Within r²SCAN molecular dynamics, the recoil ejection of Cl from the surface of non-crystalline Al2O3 with OH, rearranged, then with added HCl at an areal density of 3.6 nm⁻² (kick along the outward normal to the Cl atom, which has no covalent bonds to the surface and is outermost, 1.11 nm² cell at 0 K, one trajectory after a recoil of 6.957 eV) (remark: a learned potential made the glass) is found to have a normal component of the Cl kinetic energy after 8.68 fs of 6.60 eV, a normal component of the Cl kinetic energy after 17.68 fs of 5.93 eV, a normal component of the Cl kinetic energy after 26.68 fs of 5.26 eV, a normal component of the Cl kinetic energy after 35.68 fs of 4.67 eV, a normal component of the Cl kinetic energy after 46.18 fs of 4.07 eV and a normal component of the Cl kinetic energy after 56.68 fs of 3.55 eV. The recoil ejection of Cl from the surface of clean Cu(110) surface after addition of 5.6 Cl/nm² (single trajectory, topmost Cl bonded to 2 Cu atoms of the slab and given 4.052 eV of kinetic energy along the outward normal, 0.72 nm² supercell, T = 0 K) was studied in r²SCAN molecular dynamics, where its normal component of the Cl kinetic energy after 13.05 fs equals 3.15 eV, its normal component of the Cl kinetic energy after 24.71 fs equals 2.19 eV, its normal component of the Cl kinetic energy after 42.17 fs equals 1.30 eV, its normal component of the Cl kinetic energy after 64.97 fs equals 0.75 eV and its normal component of the Cl kinetic energy after 87.19 fs equals 0.58 eV.